Simulation summary

With r²SCAN+rVV10, we obtain for chalcopyrite CdSiAs₂ a mass per unit volume of 5.09 g/cm^3, a decomposition energy (negative if stable) of -48 meV atom⁻¹ and a cohesion energy of 3.26 eV atom⁻¹. Measurements on it find a density of 5.12 g/cm³ (chalcopyrite, from lattice constants).

With DFT-r2SCAN, we obtain for PtIn₈Pb₂ (#123) an atomic volume of 26.6 Å3/atom.

With r²SCAN, from the optical spectrum, we obtain for CaIrB (#64) a Drude plasma frequency of 2.99 eV.

With DFT-r2SCAN, we obtain for Y₂Zr₃O₉ (#1) a total magnetic moment per atom of 0.00 μ_B/atom.

Calculations on BaIn₂Te₄ (#97) with r²SCAN+rVV10 yield an atomic volume of 37.4 Å3/atom.

Calculations on Te₃SeO₈ (#4) with r²SCAN+rVV10 yield a total magnetic moment per atom of 0.00 μ_B/atom.

With DFT-r2SCAN, we obtain for Na₉Sn₄ (#194) a total magnetic moment per atom of 0.00 μ_B/atom.

Calculations on Sr₅Ta₄O₁₅ (#165) with DFT-r2SCAN yield a static dielectric constant of 34.0. When Sr5Ta4O15 (P-3m1) is measured, the static permittivity is 41 (ceramic, at 5.99 GHz).

With DFT-r2SCAN, we obtain for UNpCo₂ (#198) a transport spin polarization (negative if minority spins dominate) of 0.0 %, a ħω_p (minimum over directions) of 1.80 eV, an intraband plasma frequency maximised over crystal directions of 1.80 eV, a ρλ product of 23.2 10⁻¹⁶ Ω m², a (ρλ)_min (best transport axis) of 23.2 10⁻¹⁶ Ω m² and a resistivity × electron MFP, worst axis of 23.2 10⁻¹⁶ Ω m².

Calculations on B2 PdAl (Pm-3m) with DFT-r2SCAN yield a principal plasma energy ratio ħω_p,mid/ħω_p,max of 1.

With r²SCAN+rVV10, we obtain for CdIn4I2Br4 (P4/mnc) a total magnetic moment per atom of 0.00 μ_B/atom.

With DFT-HSE06, we obtain for Pr₂O₂Te (#139) (remark: 4f levels left out) a computed smallest direct band-gap energy Eg,dir of 2.99 eV.

Calculations on Cs₂HBr₃Cl₂ (#12) with DFT-r2SCAN yield a total magnetic moment per atom of 0.00 μ_B/atom.

With r²SCAN+rVV10, averaged at 300 K, we obtain for Mg₂MnAs₂ (#164) an average effective mass of holes of 0.34 m_e.

Calculations on MgMoPt (F-43m) with DFT-r2SCAN yield a mass per unit volume of 9.50 g/cm^3, a decomposition energy (negative if stable) of 589 meV atom⁻¹, a cohesion energy of 4.36 eV atom⁻¹ and a density of states at the Fermi energy of 0.36 per eV per atom.

With a learned potential, quasi-harmonic to first order, on a structure that the potential relaxed and DFT didn't, we obtain for NaFeB₄ (#55) a MLIP-predicted c-axis CTE at 300 K of 8.7 10⁻⁶/K.

Calculations on Li2O (Fm-3m) with a calculation of effective masses (r²SCAN on HSE06's structure, without spin-orbit coupling) yield a lowest hole effective mass in any crystal direction of 2.18 m_e, a mh* along the heaviest direction of 2.18 m_e, a VB1–VB2 splitting at the VBM of 0.00 eV, a minimum CB to CB+1 separation ΔE_min around the CBM of 5.00 eV and a minimum splitting between the top two valence bands near the VBM of 0.00 eV.

With DFT-r2SCAN, we obtain for K₂NaInP₂ (#72) an optical dielectric constant of 5.86, a frequency of the softest optical mode at the Brillouin-zone center of 74 cm⁻¹ and a highest phonon frequency at Γ with the non-analytical term correction of 288 cm⁻¹.

Calculations on ScBeC (#187) with DFT-r2SCAN yield a minimum over directions of the r2SCAN phonon-limited resistivity ρ at 300 K of 13.28 μΩ cm, a r2SCAN electrical resistivity anisotropy ratio (max/min) of 1.14, a r2SCAN electron-phonon resistivity at 77 K in the Ziman approximation of 0.55 μΩ cm, a temperature coefficient of resistivity (TCR) due to electron-phonon scattering at 300 K, calculated with r2SCAN of 0.51 % per K, a τ_Drude (300 K, r2SCAN) of 13.9 fs and an unscreened plasma frequency ωp from the r²SCAN functional of 4.94 eV.

With r²SCAN with spin-orbit coupling, we obtain for defect chalcopyrite HgIn₂Te₄ a r²SCAN single-axis weight of the spin polarisation at the bottom of the conduction band of 50 %, a r2SCAN spin splitting at the conduction band minimum of 0.000 meV, a r2SCAN spin splitting at the valence band maximum of 0.000 meV, an energy separation between the valence-band maximum and the split-off band in r2SCAN of 0.802 eV and a Rashba parameter at the conduction band minimum (r2SCAN) of 0.26 eV Å.

Calculations on Rb₂(NO₂)Cl (#26) with HSE06+D3 yield a total magnetic moment per atom of 0.00 μ_B/atom.

Calculations on Au₃NbTe₄ (#215) (temperature: 300, bands: hse06, carriers: electrons, doping: 19) with strained cells' levels (r²SCAN, without spin-orbit coupling) yield an electron DP constant of 1.5 eV.

Calculations on Ag4CuI4Br (I4) with DFT-HSE06 yield a computed smallest direct band-gap energy Eg,dir of 2.13 eV.

With G0W0 from r²SCAN, we obtain for MgPH (#5) a computed min. direct gap (G0W0, incl. SOC) of 3.90 eV and a lowest direct bandgap relative to the fundamental bandgap (one-shot GW with spin-orbit interaction) of 0.44 eV.